Computed values

## O$_{3}$(ads) → O$_{2}$(ads) + O(ads) on Ir(211) with 1.6 nm⁻² of preadsorbed hexafluoroacetylacetonate, 1.82 nm² cell, hfac: hexafluoroacetylacetonate
RPBE//rev-vdW-DF2 results
remark: a stray imaginary mode, so a lower structure may lie near; no saddle was found on the path
E$_{max}$(proposed path) − E(separately adsorbed products): 3.06 eV
peak energy of the proposed reaction pathway with respect to the gaseous reactant: -2.80 eV

## the reaction Ni(CH2CHCH2)* → Ni(CH2CCH2)* + H* on Ni-terminated δ-Ni2Si(100) (axes b < a < c) precovered with 8.6 SiCl per nm², 1.05 nm² cell
r2SCAN+rVV10//rev-vdW-DF2 results
remark: the same calculation in rev-vdW-DF2 missed its lab check on clean surfaces' barriers; an adsorbed state may be short-lived; the layer has a lower arrangement that the search missed; counts from the reactant's rearranged layer; the top may be too high, as its layer is in a higher form than the reactant's; a lower path may have been missed; no saddle, and the path may rise further
E$_{max}$(proposed path) − E(separately adsorbed products): 1.47 eV

## the reaction Si3H8* → SiH3SiH2SiH2* + H* on Si-terminated tetragonal WSi2(112) precovered with 18.5 W per nm², 1.24 nm² cell
rev-vdW-DF2 results
remark: this method missed its lab check on clean surfaces' barriers; an adsorbate has partly split; an adsorbed state may be short-lived; the layer is metastable; no saddle, as the path falls straight to the products; a reactant or product has no intact minimum; further bonds break past the saddle
E$_{max}$(proposed path) − E(separately adsorbed products): 0.16 eV

## dissociation of adsorbed O$_{3}$ into adsorbed O$_{2}$ and O on Cl-precovered Rh(211) (5.6 Cl atoms per nm²), 1.07 nm² cell
RPBE//rev-vdW-DF2 results
remark: an adsorbed state may be short-lived; no saddle, as the path falls straight to the products; a reactant or product has no intact minimum
E$_{max}$(proposed path) − E(separately adsorbed products): 1.20 eV

## the reaction SiH2I2* → SiHI2* + H* on Si-terminated NbSi2(10-12) precovered with 6.5 Br per nm², 1.53 nm² cell
RPBE//rev-vdW-DF2 results
remark: the surface itself rearranges; the layer rearranges into a higher form than its reference, and a lower one may exist; the barrier may be far too high, as the top wasn't joined to the reactant; no saddle, as the path falls straight to the products
E$_{max}$(proposed path) − E(separately adsorbed products): 1.10 eV
peak energy of the proposed reaction pathway with respect to the gaseous reactant: 2.50 eV

## the reaction Si3H8* → SiH3SiHSiH3* + H* on Ni/Si-terminated NiSi(111) precovered with 0.6 iPr-dad per nm², 1.54 nm² cell, iPr-dad: 1,4-diisopropyl-1,4-diazabutadiene
RPBE//rev-vdW-DF2 results
remark: getting through the layer probably has a higher barrier; no saddle, as the path falls straight to the products
E$_{max}$(proposed path) − E(separately adsorbed products): 1.47 eV
peak energy of the proposed reaction pathway with respect to the gaseous reactant: 0.51 eV

## surface Al(CH$_{3}$)$_{3}$ splitting into Al(CH$_{3}$)$_{2}$ and CH$_{3}$, all adsorbed, on Al/Co-terminated CoAl(110) precovered with 3.3 PF$_{3}$ per nm², 0.91 nm² cell
RPBE//rev-vdW-DF2 results
remark: an adsorbed state may be short-lived; no saddle, as the path falls straight to the products; DFT didn't follow the whole path
E$_{max}$(proposed path) − E(separately adsorbed products): 1.25 eV